DFT results

Formula & Symmetry & Method & Remark & Heat of formation [eV/atom] \\
\hline
Nb$_2$W$_4$Mo$_3$ & No. 164 & SevenNet-0 (machine-learned potential) & - & -0.14 \\
YRhH$_6$ & No. 166 & HSE06 & - & -0.51 \\
CrCo5 & Cmmm & PBEsol & doubtful & 0.04 \\
Zr2PtS6 & P-3m1 & rev-vdW-DF2 & - & -1.30 \\
LiTiRhPb & No. 216 & HSE06 & - & -0.57 \\
Sc2PtAl4Pb2 & I4/mmm & r2SCAN & - & -0.56 \\
MoGa$_2$ & No. 180 & PBEsol & - & -0.02 \\
TiGeSe$_4$O$_{12}$ & No. 2 & PBEsol & - & -1.38 \\
ordered Hf$_{0.8}$Zr$_{0.2}$S$_{0.2}$Se$_{1.8}$ & No. 8 & r2SCAN+D3(BJ) & - & -1.60 \\
Co$_2$WSi$_3$ & No. 115 & r2SCAN & - & -0.31 \\
Ta2W3Ga & Cmmm & r2SCAN & - & 0.04 \\
AuCuAs$_2$O$_2$Se$_2$ & No. 115 & PBEsol & - & -0.32 \\